Simulation summary

compound & system & method & remark & result \\
\hline
amorphous SiO$_2$ terminated with 2.1 OSiMe3 and 2.1 OH per nm² & O atom (in C11H20O2; bonded to H and C; donating an H bond to O) of reacted 2,2,6,6-tetramethyl-3,5-heptanedione (enol) (turned into C12H23O2 (with CH3 from the slab, on Si)), coverage 0.69 per nm² & r2SCAN ΔSCF on r2SCAN+rVV10 geometries & its lab check passed, but had no case like this; one small patch, and a learned potential made the glass; the surface is metastable, as it has a lower form; other products may be lower & O 1s binding energy (referenced to the vacuum level of the adsorbate-free surface, calibrated to one measured line) 537.41 eV; O 1s binding energy shift relative to the substrate peak -0.18 eV; O 1s CLS in the initial-state approximation, relative to the substrate peak -0.34 eV; relaxation contribution to the O 1s chemical shift with respect to the substrate peak 0.16 eV \\
bare (001) surface of monoclinic HfO$_2$ & surface O atom (bonded to 2 Hf, and to Hf of the adsorbate; 0.2 Å above the adsorbate-free surface's top heavy atom) beside intact adsorbed HfCl4, coverage 0.95 per nm² & r2SCAN ΔSCF on r2SCAN+rVV10 geometries & its lab check passed, but had no case like this; the surface is metastable, as it has a lower form; partly dissociated, with a bond stretched by over 18%; a bond of the surface opens & O 1s binding energy (referenced to the vacuum level of the adsorbate-free surface, calibrated to one measured line) 536.14 eV; O 1s binding energy shift relative to the substrate peak 0.09 eV; O 1s CLS in the initial-state approximation, relative to the substrate peak -0.05 eV; relaxation contribution to the O 1s chemical shift with respect to the substrate peak 0.14 eV \\
hydroxylated hexagonal La2O3(0001), with 10.0 OH per nm² & surface O atom (bonded to 3 La, and to Zr of the adsorbate; 0.3 Å below the adsorbate-free surface's top heavy atom) beside the adsorbed product of the step O-Zr(NEtMe)3* + H2O → O-Zr(NEtMe)2(OH)* + HNEtMe (earlier: Zr(NEtMe)4 binds at O-H and loses NEtMe as HNEtMe), coverage 0.83 per nm² & HSE06 ΔSCF on r2SCAN+rVV10 geometries & its lab check passed, but had no case like this; one of several forms of this termination; the surface is metastable, as it has a lower form; the product may have lower forms; a little less sure, as it converged slowly & O 1s binding energy (referenced to the vacuum level of the adsorbate-free surface, calibrated to one measured line) 533.12 eV \\
hydroxylated α-Al$_2$O$_3$(0001) surface with 5.1 terminal and 5.1 bridging OH groups per nm² & surface O atom (bonded to 2 H; accepting an H bond from O, donating an H bond to F, donating an H bond to O; 0.2 Å above the adsorbate-free surface's top heavy atom) beside reacted HF (split into F (on Al) and H2O (with OH from the slab, with no bond to the surface)), coverage 0.73 per nm² & r2SCAN ΔSCF on r2SCAN+rVV10 geometries & its lab check passed, but had no case like this; other products may be lower & O 1s binding energy (referenced to the vacuum level of the adsorbate-free surface, calibrated to one measured line) 538.59 eV; O 1s binding energy shift relative to the substrate peak 2.07 eV; O 1s CLS in the initial-state approximation, relative to the substrate peak 0.78 eV; relaxation contribution to the O 1s chemical shift with respect to the substrate peak 1.29 eV \\